DFT results

monoclinic Li1 Na2 Pa1 S4 in P2/m
functional: r2SCAN shifted to the HSE06 gap
refractive index extrapolated to infinite wavelength: 2.25
ε_inf: 5.07
real part of the complex refractive index at 589 nm: 2.39
long-wavelength Δn: 0.240
birefringence at 589 nm: 0.293
V-number: 10

rhombohedral Hg1 O6 Rb2 Se2 in R-3m
functional: r2SCAN shifted to the HSE06 gap
refractive index extrapolated to infinite wavelength: 1.83
ε_inf: 3.34
real part of the complex refractive index at 589 nm: 1.86
long-wavelength Δn: 0.131
birefringence at 589 nm: 0.144
V-number: 31

monoclinic Pa1 S4 Y1 in C2/m
functional: r2SCAN+rVV10 shifted to the HSE06 gap
refractive index extrapolated to infinite wavelength: 2.41
ε_inf: 5.82
real part of the complex refractive index at 589 nm: 2.59
long-wavelength Δn: 0.331
birefringence at 589 nm: 0.420
optical absorption edge at 1 μm⁻¹ (direct transitions only): 2.75 eV

triclinic Bi6 Fe1 Nb3 O18 in P1
functional: r2SCAN+U shifted to the HSE06 gap
refractive index extrapolated to infinite wavelength: 2.34
ε_inf: 5.47
real part of the complex refractive index at 589 nm: 2.42
long-wavelength Δn: 0.057
birefringence at 589 nm: 0.066
V-number: 22